{"compound": "cleavage of the Si–O bond by HF in water for the Si(OH)3-OSiF3 cluster model of SiO2", "system": "extra explicit waters: 3, etchant: 1 M, mechanism: associative, path: alternative to the lowest found", "method": "ωB97M-V/SMD//B3LYP-D4", "remark": "this method missed its lab check", "Gibbs free energy of activation ΔG‡ at 25 °C for the greatest climb from the reactants or any previously reached minimum [kJ mol⁻¹]": 46.1}
{"compound": "H3O⁺-assisted B–O bond scission by aqueous HF in the B(OH)F–OSi(OH)3 cluster model of borosilicate glass", "system": "extra explicit H2O: 3, etchant: 1 mol/L, preassociated, mechanism: associative", "method": "PBE0-D3(BJ)/SMD//B3LYP-D4", "remark": "this method missed its lab check; rough, as its top isn't a saddle", "Δ‡G at 25 °C (greatest increase from the reactants or any preceding local minimum, counting those off the path) [kJ mol⁻¹]": 44.7, "log10 of the pseudo-first-order Eyring rate constant per bond in s⁻¹ at 25 °C and 1 mol/L preassociated etchant": 5.0}
{"compound": "the aqueous oxidation of the Si-Si bond of SiHF2-SiH3 (a cluster model of silicon) by HO2⁻", "system": "3 further explicit waters, etchant at 1 mol/L, multistep oxidation", "method": "LC-ωPBE-D3(BJ)/SMD//B3LYP-D4", "remark": "this method missed its lab check; another path, with a much lower barrier, may be taken instead", "Gibbs free energy of activation ΔG‡ at 25 °C for the greatest climb from the reactants or any previously reached minimum [kJ mol⁻¹]": 52.2, "log10 of the reaction rate per bond in 1/s from the Eyring equation at 25 °C with 1 M etchant": 3.7}
{"compound": "Si–N bond cleavage by aqueous H2F3⁻ in the silicon nitride cluster model Si(NH2)3-N(SiH3)2", "system": "plus 3 explicit H2O, etchant conc. 1 M, proceeding associatively", "method": "ωB97M-V/C-PCM//B3LYP-D4", "remark": "this method missed its lab check; probably overstates the barrier, as another protonated group would leave first; ωB97M-V's Si-N barriers are far below those from measured etch rates", "Δ‡G at 25 °C (greatest increase from the reactants or any preceding local minimum, counting those off the path) [kJ mol⁻¹]": 82.3, "log10 of the reaction rate per bond in 1/s from the Eyring equation at 25 °C with 1 M etchant": -1.6}
{"compound": "the aqueous cleavage of the Ge-Si bond of GeH-Si at a corner of a ten-atom cage cut from silicon and capped with H, as on a (111) face, with Si elsewhere (a cluster model of SiGe) by F⁻", "system": "3 further explicit waters, etchant at 1 mol/L, an alternative to the lowest path found, direct path with no adduct", "method": "ωB97M-V/C-PCM//B3LYP-D4", "remark": "this method missed its lab check; rough, as a constrained structure stands in for a saddle; ωB97M-V's barriers for Ge and SiGe are far above those from measured etch rates", "Gibbs free energy of activation ΔG‡ at 25 °C for the greatest climb from the reactants or any previously reached minimum [kJ mol⁻¹]": 166.8}
{"compound": "aqueous cleavage of the Sb-O bond of Sb(OH)2-OSb(OH)2 (a cluster model of the native oxide of a III-V compound of Sb) by HF", "system": "extra explicit waters: 3, etchant: 1 M, mechanism: associative, path: alternative to the lowest found", "method": "ωB97M-V/C-PCM//B3LYP-D4", "remark": "this method missed its lab check; rough, as a constrained structure stands in for a saddle", "Gibbs free energy of activation ΔG‡ at 25 °C for the greatest climb from the reactants or any previously reached minimum [kJ mol⁻¹]": 55.1}
{"compound": "Si-O scission by OH⁻(aq) in Si(OH)3-OAl(OH)2(H2O) (Al silicate cluster)", "system": "plus 3 explicit H2O, etchant conc. 1 M, proceeding associatively", "method": "ωB97M-V/C-PCM//B3LYP-D4", "remark": "this method missed its lab check; the metal has fewer neighbors than in many solids, so may react far more easily than its film; the metal may hold too few waters; forms with a further bridge, which can be much lower, were left out", "Gibbs free energy of activation ΔG‡ at 25 °C for the greatest climb from the reactants or any previously reached minimum [kJ mol⁻¹]": 120.3, "log10 of the reaction rate per bond in 1/s from the Eyring equation at 25 °C with 1 M etchant": -8.3}
{"compound": "Ge–Ge bond scission by OH⁻ in water for the germanium model cluster GeH(GeH3)F–GeH3", "system": "plus 3 explicit H2O, etchant conc. 1 M, proceeding associatively", "method": "r²SCAN-D4/SMD//B3LYP-D4", "remark": "this method missed its lab check; ωB97M-V's barriers for Ge and SiGe are far above those from measured etch rates", "Gibbs free energy of activation ΔG‡ at 25 °C for the greatest climb from the reactants or any previously reached minimum [kJ mol⁻¹]": 69.3, "log10 of the reaction rate per bond in 1/s from the Eyring equation at 25 °C with 1 M etchant": 0.6}
{"compound": "reaction in which the F⁻ anion splits the Si–O bond of Si(OH)3–OZr(OH)3 (a cluster model of zirconium silicate) in water", "system": "plus 3 explicit H2O, etchant conc. 1 M, proceeding associatively", "method": "ωB97M-V/SMD//B3LYP-D4", "remark": "this method missed its lab check; the metal has fewer neighbors than in many solids, so may react far more easily than its film; the metal may hold too few waters; forms with a further bridge, which can be much lower, were left out", "Gibbs free energy of activation ΔG‡ at 25 °C for the greatest climb from the reactants or any previously reached minimum [kJ mol⁻¹]": 68.0, "log10 of the reaction rate per bond in 1/s from the Eyring equation at 25 °C with 1 M etchant": 0.9}
{"compound": "hydrolysis of the Si–N bond in the SiCN cluster model Si(CH3)2(NH2)-NHSiH3 by H2O in aqueous solution", "system": "3 additional explicit water molecules, pure water, direct pathway without an adduct", "method": "r²SCAN-D4/SMD//B3LYP-D4", "remark": "this method missed its lab check; a lower path may exist; ωB97M-V's Si-N barriers are far below those from measured etch rates", "Gibbs free energy of activation ΔG‡ at 25 °C for the greatest climb from the reactants or any previously reached minimum [kJ mol⁻¹]": 110.3, "common logarithm of the transition-state theory (TST) rate per bond per second in pure water at 25 °C": -6.5}
{"compound": "OH⁻ attack on the germanium model cluster GeH(GeH3)(OH)-H in water with cleavage of the Ge–H bond", "system": "extra explicit waters: 3, etchant: 1 M, mechanism: associative, path: alternative to the lowest found", "method": "r²SCAN-D4/SMD//B3LYP-D4", "remark": "this method missed its lab check; ωB97M-V's barriers for Ge and SiGe are far above those from measured etch rates", "Gibbs free energy of activation ΔG‡ at 25 °C for the greatest climb from the reactants or any previously reached minimum [kJ mol⁻¹]": 95.9}
{"compound": "aqueous SiHF2-H + OH⁻ reaction (Si-H bond broken)", "system": "extra explicit waters: 3, etchant: 1 M, mechanism: associative, path: alternative to the lowest found", "method": "r²SCAN-D4/SMD//B3LYP-D4", "remark": "this method missed its lab check; rough, as a constrained structure stands in for a saddle", "Gibbs free energy of activation ΔG‡ at 25 °C for the greatest climb from the reactants or any previously reached minimum [kJ mol⁻¹]": 62.8}
{"compound": "cleavage of the Ga–N bond by HF in water for the Ga(OH)2(H2O)-NH2 cluster model of GaN", "system": "3 additional explicit water molecules, 1 M etchant, pathway in which the metal first binds the incoming group", "method": "ωB97M-V/SMD//B3LYP-D4", "remark": "this method missed its lab check; the metal has fewer neighbors than in many solids, so may react far more easily than its film; the metal may hold too few waters; ωB97M-V's barriers on metals are below measured ones", "Gibbs free energy of activation ΔG‡ at 25 °C for the greatest climb from the reactants or any previously reached minimum [kJ mol⁻¹]": 41.3, "log10 of the reaction rate per bond in 1/s from the Eyring equation at 25 °C with 1 M etchant": 5.5}
{"compound": "cleavage of the Zr–O bond by HF in water for the Zr(OH)3-OZr(OH)3 cluster model of ZrO2", "system": "3 additional explicit water molecules, 1 M etchant, pathway in which the metal first binds the incoming group", "method": "ωB97M-V/C-PCM//B3LYP-D4", "remark": "this method missed its lab check; the metal has fewer neighbors than in many solids, so may react far more easily than its film; the metal may hold too few waters; ωB97M-V's barriers on metals are below measured ones; forms with a further bridge, which can be much lower, were left out", "Gibbs free energy of activation ΔG‡ at 25 °C for the greatest climb from the reactants or any previously reached minimum [kJ mol⁻¹]": 66.2, "log10 of the reaction rate per bond in 1/s from the Eyring equation at 25 °C with 1 M etchant": 1.2}
{"compound": "the aqueous cleavage of the Si-O bond of Si(OH)3-OCH3 (a cluster model of deposited SiO2) by HF with H3O⁺", "system": "3 further explicit waters, etchant at 1 mol/L, its parts already together, associative path", "method": "ωB97M-V/C-PCM//B3LYP-D4", "remark": "this method missed its lab check", "Gibbs free energy of activation ΔG‡ at 25 °C for the greatest climb from the reactants or any previously reached minimum [kJ mol⁻¹]": 61.9, "log10 of the pseudo-first-order Eyring rate constant per bond in s⁻¹ at 25 °C and 1 mol/L preassociated etchant": 1.9}
{"compound": "attack of two HF molecules in water that cleaves the Si–O bond of Si(OH)3-OSi(OH)3 (a molecular model of SiO2)", "system": "extra explicit H2O: 3, etchant: 1 mol/L, preassociated, mechanism: associative", "method": "ωB97M-V/C-PCM//B3LYP-D4", "remark": "this method missed its lab check", "Gibbs free energy of activation ΔG‡ at 25 °C for the greatest climb from the reactants or any previously reached minimum [kJ mol⁻¹]": 57.0, "log10 of the pseudo-first-order Eyring rate constant per bond in s⁻¹ at 25 °C and 1 mol/L preassociated etchant": 2.8}
{"compound": "the aqueous cleavage of the Al-N bond of Al(OH)2(H2O)-NHAl(OH)2(H2O) (a cluster model of AlN) by two HF", "system": "3 further explicit waters, etchant at 1 mol/L, its parts already together, a path on which the metal first binds the new group", "method": "LC-ωPBE-D3(BJ)/SMD//B3LYP-D4", "remark": "this method missed its lab check; rough, as its top isn't a saddle; the metal has fewer neighbors than in many solids, so may react far more easily than its film; the metal may hold too few waters; ωB97M-V's barriers on metals are below measured ones; forms with a further bridge, which can be much lower, were left out", "Gibbs free energy of activation ΔG‡ at 25 °C for the greatest climb from the reactants or any previously reached minimum [kJ mol⁻¹]": 59.3, "log10 of the pseudo-first-order Eyring rate constant per bond in s⁻¹ at 25 °C and 1 mol/L preassociated etchant": 2.4}
{"compound": "aqueous oxidation of the Si-Si bond of SiH2-SiH2 in the ring SiH2(SiH2)3 (a cluster model of amorphous silicon) by H2O2", "system": "oxidation by a one-step mechanism, 1 mol dm⁻³ etchant, 3 explicit water molecules added", "method": "DLPNO-CCSD(T)/CBS//B3LYP-D4 plus ωB97M-V/SMD solvation", "remark": "this method missed its lab check", "Gibbs free energy of activation ΔG‡ at 25 °C for the greatest climb from the reactants or any previously reached minimum [kJ mol⁻¹]": 114.7, "log10 of the reaction rate per bond in 1/s from the Eyring equation at 25 °C with 1 M etchant": -7.3}
{"compound": "F⁻-mediated Si–N bond scission in aqueous solution at a Si(OH)-NH vertex of the Si4(NH)6 cage (silicon nitride cluster model, H on the other vertices)", "system": "plus 3 explicit H2O, etchant conc. 1 M, proceeding associatively", "method": "LC-ωPBE-D3(BJ)/SMD//B3LYP-D4", "remark": "this method missed its lab check; ωB97M-V's Si-N barriers are far below those from measured etch rates", "Gibbs free energy of activation ΔG‡ at 25 °C for the greatest climb from the reactants or any previously reached minimum [kJ mol⁻¹]": 52.7, "log10 of the reaction rate per bond in 1/s from the Eyring equation at 25 °C with 1 M etchant": 3.6}
{"compound": "cleavage of the Si–O bond by H3PO4 in water for the Si(OSiH3)3-OSiH3 cluster model of SiO2", "system": "extra explicit waters: 3, etchant: 1 M, mechanism: associative, path: alternative to the lowest found", "method": "r²SCAN-D4/SMD//B3LYP-D4", "remark": "this method missed its lab check", "Gibbs free energy of activation ΔG‡ at 25 °C for the greatest climb from the reactants or any previously reached minimum [kJ mol⁻¹]": 74.6}
{"compound": "cleavage of the Si–O bond by HCl in water for the Si(OH)2F-OSiH3 cluster model of SiO2", "system": "3 more waters included explicitly, 1 mol dm⁻³ etchant with its components already associated, proceeds directly with no adduct", "method": "LC-ωPBE-D3(BJ)/SMD//B3LYP-D4", "remark": "this method missed its lab check", "Gibbs free energy of activation ΔG‡ at 25 °C for the greatest climb from the reactants or any previously reached minimum [kJ mol⁻¹]": 87.1, "log10 of the pseudo-first-order Eyring rate constant per bond in s⁻¹ at 25 °C and 1 mol/L preassociated etchant": -2.5}
{"compound": "aqueous cleavage of the Si-F bond of SiF3-F by HO2⁻ (keeping its O-O bond)", "system": "extra explicit waters: 3, etchant: 1 M, mechanism: associative, path: alternative to the lowest found", "method": "PBE0-D3(BJ)/SMD//B3LYP-D4", "remark": "this method missed its lab check; rough, as a constrained structure stands in for a saddle", "Gibbs free energy of activation ΔG‡ at 25 °C for the greatest climb from the reactants or any previously reached minimum [kJ mol⁻¹]": 71.1}
{"compound": "Si nitride Si-N scission by H3PO4 (Si(NH2)(OH)2-NH2 cluster, aqueous phase)", "system": "plus 3 explicit H2O, etchant conc. 1 M, proceeding associatively", "method": "LC-ωPBE-D3(BJ)/SMD//B3LYP-D4", "remark": "this method missed its lab check; ωB97M-V's Si-N barriers are far below those from measured etch rates", "Gibbs free energy of activation ΔG‡ at 25 °C for the greatest climb from the reactants or any previously reached minimum [kJ mol⁻¹]": 40.3, "log10 of the reaction rate per bond in 1/s from the Eyring equation at 25 °C with 1 M etchant": 5.7}
{"compound": "aqueous-phase Zn–O bond scission by H3PO4 in the Zn(OH)(H2O)2–OZn(OH)(H2O)2 cluster model of In-, Ga-, Zn- or Sn-based oxides (IGZO, ITO, etc.)", "system": "3 additional explicit water molecules, 1 M etchant, pathway in which the metal first binds the incoming group", "method": "PBE0-D3(BJ)/SMD//B3LYP-D4", "remark": "this method missed its lab check; the metal has fewer neighbors than in many solids, so may react far more easily than its film; the metal may hold too few waters; ωB97M-V's barriers on metals are below measured ones; forms with a further bridge, which can be much lower, were left out", "Gibbs free energy of activation ΔG‡ at 25 °C for the greatest climb from the reactants or any previously reached minimum [kJ mol⁻¹]": 21.7, "log10 of the reaction rate per bond in 1/s from the Eyring equation at 25 °C with 1 M etchant": 9.0}